Computed values

Formula & Symmetry & Theory & Result \\
\hline
Cd5ZnSe3Te3 & P3m1 & Stillinger-Weber (force field) & arithmetic mean of the Voigt and Reuss shear moduli 24.97 GPa; isotropic Young's modulus in the Voigt–Reuss–Hill (VRH) scheme 64.13 GPa; C11 82.75 GPa; C12 33.37 GPa; C13 30.67 GPa; C33 90.60 GPa \\
C28H14I2N4 & P-1 & rVV10 & arithmetic mean of the Voigt and Reuss shear moduli 6.24 GPa; isotropic Young's modulus in the Voigt–Reuss–Hill (VRH) scheme 16.47 GPa; ν (Hill average) 0.320 \\
Sc2PtGa & P4/mmm & MACE-MPA-0 (machine-learned potential) & arithmetic mean of the Voigt and Reuss shear moduli 38.55 GPa; isotropic Young's modulus in the Voigt–Reuss–Hill (VRH) scheme 101.6 GPa; C11 125.3 GPa; C12 92.53 GPa; C13 69.94 GPa; C33 122.5 GPa \\
ordered ZnS0.5Se0.25Te0.25 & I-42m & PET-MAD-S 1.6 (machine-learned potential) & arithmetic mean of the Voigt and Reuss shear moduli 30.13 GPa; isotropic Young's modulus in the Voigt–Reuss–Hill (VRH) scheme 77.87 GPa; C11 88.08 GPa; C12 49.44 GPa; C13 49.88 GPa; C33 87.80 GPa \\